r²SCAN gives Nb2Ba2O7 (C2/m, monoclinic) (+3% uniaxial strain along [010], other dimensions held) a mean distance to the nearest neighbour of 2.001 Å, a shortest distance from O to its first shell of neighbours of 1.833 Å and a longest distance from O to its first shell of neighbours of 1.933 Å.
RS-DDH gives CsO3Cl (R3m, rhombohedral) a calculated smallest direct gap of 9.108 eV.
BLYP gives La2ZnSi (Fm-3m) (on the lattice of La2AgSi) a calculated band gap of 0.0 eV.
GGA-PBEsol predicts that SnAgCuBaS3Se (P1, triclinic) has a hole mass (harmonic mean over directions) of 0.777 m_e and a highest zone-centre vibration of the computed cell of 355.0 cm⁻¹.
evGW0@r2SCAN gives ZrSnCl6 (R-3, rhombohedral) a calculated band gap of 4.2 eV.
r²SCAN predicts that ZrHf2N (Cmmm, orthorhombic) (+1.2% uniaxial strain along [010]) has a longest distance from N to its first shell of neighbours of 2.419 Å and a mean transverse strain of -0.281 %.
r2SCAN+SOC predicts that FePt2Ni (P4/mmm) has a net magnetic moment of 1.3 μB per atom.
r²SCAN gives BaTa2O6 (P-31m) (+1.6% biaxial strain in the (0001) plane, other dimensions held) a calculated band gap of 4.6 eV. Measurements on unstrained BaTa2O6 (orthorhombic) find a band gap of 4.1 eV.
r²SCAN predicts that NiRh2Mg3 (Cmmm, orthorhombic) has a density of states within about 0.2 eV of the Fermi level of 0.446 states/eV per atom, a Drude plasma energy (mean over directions) of 5.674 eV and a resistivity times mean free path, ρλ (mean over directions) of 10.13 10⁻¹⁶ Ω m².
r²SCAN predicts that CdRuMg2 (Imm2, orthorhombic) has an electron-phonon coupling constant λ of 0.315 and an electrons' mean free path at 300 K of 7.922 nm.
HISS gives SrAuAg (P-1) a volume of 26 Å³ per atom.
SevenNet-l3i5+D3(BJ) (machine-learned potential) predicts that NiCuBa2O4 (C2/m, monoclinic) (-3% biaxial strain in the (001) plane) has a lowest optical phonon at the zone centre (negative if imaginary) of 60.71 cm⁻¹.